* rhombohedral Mg2LaNi9 (R-3m): DFT-PBEsol (remark: doubtful) magnetic moment 0.13 μB per atom